Simulation summary

Crystal	System	Theory	Remark	Binding energy relative to 2 separated F interstitials 4.7 Å deep in amorphous SiO₂ (positive for binding), with the Fermi level at the a-Al₂O₃ midgap [eV]	Energy gained by binding 2 separate interstitial F atoms from 4.7 Å into a-SiO₂ (positive if bound), EF at the bottom of the a-Al₂O₃ conduction band [eV]
oxygen vacancy with 2 incorporated fluorine atoms near the interface of amorphous Al₂O₃ on amorphous SiO₂	1.7 Å from interface 1 on the amorphous SiO₂ side	HSE06	one site in one model; includes a wider rearrangement of the stack; not checked against measurements	6.28	0.85